Computed values

Formula, Space group, System, Theory, Remark, Principal ⁶⁷Zn hyperfine value (smallest in size) [MHz], Principal ⁶⁷Zn hyperfine value (middle in size) [MHz], Principal ⁶⁷Zn hyperfine value (largest in size) [MHz]
InGaZnO₄, No. 10, "Sn atom occupying an In lattice site complexed with Zn on the Ga site (Sn_In–Zn_Ga), Ga and Zn ordered in rows, charge +1, spin 1/2, on the In site with 6 O at a mean 2.19 Å, about Cs symmetry, nucleus: Zn with 5 O at 1.96 to 2.19 Å, 2.07 Å from the atom with the most spin, mean of 2 alike", hybrid DFT (HSE06), the isotropic part lacks core polarization, -10.6, -11.2, -12.6
wurtzite ZnO, No. 186, "Mg atom occupying a Zn lattice site complexed with a Zn vacancy defect (Mg_Zn–Vac_Zn), charge -1, spin 1/2, about Cs symmetry, nucleus: Zn with 4 O at 1.96 to 1.98 Å, 3.55 Å from the atom with the most spin", hybrid DFT (HSE06), the isotropic part lacks core polarization, -1.55, -1.75, -1.95